DFT results

Within PBEsol, harmonic, La2LuScO6 in R3 is found to have a lowest Γ-point optical phonon frequency (PBEsol, negative if imaginary) of 112 cm-1, a highest zone-centre vibrational frequency in PBEsol neglecting LO–TO splitting of 648 cm-1, a lowest phonon frequency at cell-doubling q-points (PBEsol, negative if imaginary) of 60 cm-1, a largest imaginary phonon frequency from PBEsol (shown as negative, 0 if none) of 0 cm-1, a maximum phonon frequency (PBEsol) of 648 cm-1 and a mean vibrational frequency calculated with the PBEsol functional of 289 cm-1.

Within VASP (PBEsol, Makov-Payne), Al23Ga22B3N48 doped with carbon is found to have a (+/−) level depth of -0.154 eV and an effective Hubbard U of the defect of 0.407 eV.

Ca3PbS4 in #47 was studied in r2SCAN (on a learned potential's structures, which DFT didn't relax again where its forces were small, with any size correction from that potential's own relaxations), where its Ca migration energy Em (vacancy mechanism) equals 1.54 eV.

Within effective-mass theory with HSE06 parameters and dopant level, in ionisation statistics, +0.1%-strained Si with [As] = 6 × 10¹⁴ cm⁻³ is found to have a T_freeze-out of 58.6 K.